| Compound | Case | Theory | Remark | Common logarithm of the net per-site reaction rate in s⁻¹ at 150 °C, competition from other reactions ignored | Common logarithm of the net per-site reaction rate in s⁻¹ at 250 °C, competition from other reactions ignored | Common logarithm of the net per-site reaction rate in s⁻¹ at 350 °C, competition from other reactions ignored | Common logarithm of the net per-site reaction rate in s⁻¹ at 450 °C, competition from other reactions ignored |
|---|---|---|---|---|---|---|---|
| methylated a-SiO2 representing SiOCH, with surface densities of 2.8 nm⁻² for Si-CH3 and 1.4 nm⁻² for OH | reaction OH* + Hhfac → hfac* + H2O (Hhfac = hexafluoroacetylacetone (enol)), 1.45 nm² cell, gas at 10 Pa | transition-state theory on r2SCAN+rVV10 | this method missed its lab check on sticking probabilities; one patch of a glass that a learned potential made; the slab may have a lower form | -5.8 | -5.0 | -4.5 | -4.0 |